Simulation summary

orthorhombic TiSi [Pnma], vacancy-mediated migration of tungsten, substituting for Ti, with an Ti vacancy partner, cell setting b < c < a, rich conditions bounded by the elemental phases or by spontaneous vacancy formation, other compounds neglected
functional: r2SCAN
remark: this method missed its lab check; diffusion in real samples may be far faster
activation energy of diffusion with equilibrium vacancies (Ti-rich): 7.26 eV
activation energy of diffusion with equilibrium vacancies (Si-rich): 5.65 eV

2H-AlN, complex of oxygen incorporated on the nitrogen sublattice and oxygen incorporated on the nitrogen sublattice (ON–ON), charge -1, spin 1/2, about C1 symmetry, nucleus: O with 3 Al at 1.79 to 1.85 Å, part of the defect, 3.8 Å from the atom with the most spin
functional: PBEsol on HSE06 geometries
remark: this charge is never the stable one; rough, as it's sensitive to the k-mesh
isotropic ¹⁷O hyperfine coupling a: -13.6 MHz
axial ¹⁷O hyperfine coupling b (A∥ = a + 2b): -0.14 MHz

a Si dangling bond (backed by three Si) near the interface of HfSiO4 on Si(001), 0.6 Å into the Si from interface 1, the upper (001) face of Si against HfSiO4, total charge +1, reaction: Si-H → bare Si + H in a nearby bond
functional: HISS + transition-state theory with a kT/h prefactor
remark: one path at one site in one model; the same calculation in HSE06 missed its lab check
log10 of the zero-point-corrected reverse rate per second (at 125 °C): -0.1
log10 of the zero-point-corrected reverse rate per second (at 400 °C): 5.5

fluorinated monoclinic HfO2(001) with 7.6 × 10¹⁴ bridging F atoms/cm², C atom (bonded to H, 2 C and Ru; one of 7 alike) of intact adsorbed Ru(EtCp)2, adsorbate coverage of 0.95 per nm²
functional: PBEsol ΔSCF on r2SCAN+rVV10 geometries
remark: its lab check passed, but had no case like this; one of several forms of this termination; the surface is metastable, as it has a lower form
core-level C 1s binding energy (from the vacuum level of the adsorbate-free surface, calibrated to one measured line): 290.00 eV

sinoite (Si2N2O), cobalt incorporated on the silicon sublattice (CoSi), charge +1, spin 3, about C1 symmetry, nucleus: Si with 1 O at 1.63 Å and 3 N at 1.71 Å, 3.18 Å from the atom with the most spin
functional: DD-PBE0 on HSE06 geometries
remark: the isotropic part lacks core polarization
isotropic ²⁹Si hyperfine coupling a: -1.88 MHz
axial ²⁹Si hyperfine coupling b (A∥ = a + 2b): -0.75 MHz

wurtzite ZnS alloyed with Mg at 25% of the cation sites, fully relaxed, single Zn36Mg12S48 SQS
functional: r2SCAN+rVV10
remark: not checked against measurements
lattice constant a: 3.846 Å
lattice constant c: 6.284 Å

thermal ALD of RuAl on Al/Ru-terminated RuAl(110) using Ru(CO)5 and then Al(CH3)3, doses: 10 Pa for 2 s then 100 Pa for 10 s, with 5 s purges
functional: a mean-field microkinetic model on RPBE//rev-vdW-DF2 (worse than guessing on published processes)
remark: this model missed its lab check; growth from the precursor alone may be false; the model has no sink for the precursor's carbon, so any that stays limits growth; saturation is unsure, as dense layers rebuild the surface; no growth of RuAl, with solid C favoured; that may be false, as this functional puts deposition too far uphill
net Al growth per cycle (100 °C): 0.00 atoms/nm²
net Ru growth per cycle (100 °C): 0.00 atoms/nm²
net Al growth per cycle (200 °C): 0.00 atoms/nm²
net Ru growth per cycle (200 °C): 0.00 atoms/nm²
net Al growth per cycle (300 °C): 0.00 atoms/nm²
net Ru growth per cycle (300 °C): 0.00 atoms/nm²

zinc-blende Si0.5Ge0.5, sulfur incorporated on the silicon sublattice (SSi), an ordered alloy, charge +1, spin 1/2, about Td symmetry, nucleus: Ge with 4 Si at 2.39 to 2.40 Å, 3.93 Å from the atom with the most spin, mean of 12 alike
functional: HSE06
remark: the isotropic part lacks core polarization
isotropic ⁷³Ge hyperfine coupling a: -1.88 MHz
axial ⁷³Ge hyperfine coupling b (A∥ = a + 2b): -0.10 MHz

amorphous 3:1:1 indium-gallium-zinc oxide, In atom (bonded to 6 O; to 5 O without the defect; 1.97 Å from the defect) at an O vacancy (charge +2; the missing O was bonded to 2 In and 2 Zn; nearest metals In at 2.0 Å, In at 2.2 Å, Zn at 2.6 Å, Zn at 2.9 Å and Zn at 3.1 Å)
functional: r2SCAN
remark: not checked against measurements; a learned potential made the glass; includes a lasting rearrangement of the glass; without the cell's charged background, about 0.2 eV higher per unit of positive charge; with the core hole its sign may differ
initial-state In 1s binding-energy shift (relative to its element's mean in the defect-free film): 0.70 eV
initial-state In 1s binding-energy shift (relative to the same atom without the defect): 0.32 eV

gas-phase reaction Hf(CH3)2Cp2 + SiCl(OSiH3)3 → Hf(CH3)Cp2Cl + Si(CH3)(OSiH3)3, second reactant: a molecular model of a chloride; surface modeled: silica
functional: transition-state theory with Eckart tunneling on PBE0-D3(BJ)//ωB97X-D3(BJ)
remark: not checked against measurements; part of the path wasn't followed, so the barrier may be higher
log10 of the rate constant in cm³ molecule⁻¹ s⁻¹ (100 °C, high-pressure limit): -32.5
log10 of the rate constant in cm³ molecule⁻¹ s⁻¹ (200 °C, high-pressure limit): -29.4
log10 of the rate constant in cm³ molecule⁻¹ s⁻¹ (300 °C, high-pressure limit): -27.4
log10 of the rate constant in cm³ molecule⁻¹ s⁻¹ (400 °C, high-pressure limit): -25.9

sulfur-vacancy–chlorine complex near the interface of amorphous-Al2O3-capped monolayer MoS2, interface 1, 1.5 Å deep in the monolayer MoS2
functional: HSE06+D3(BJ)
remark: one site in one model; shallow levels aren't counted
stable charge with the Fermi level at the VBM of monolayer MoS2: 1 e
stable charge with the Fermi level at the CBM of monolayer MoS2: -1 e

amorphous 3:2:1 indium-gallium-zinc oxide, O atom (bonded to 1 In, 1 Ga and 1 Zn at 1.83 to 2.11 Å), pristine, quenched model 8
functional: HSE06 on r2SCAN geometries
remark: such values missed their lab check; a learned potential made the glass; the sign means little, as η is near 1
quadrupole coupling C_Q of ¹⁷O: 4.61 MHz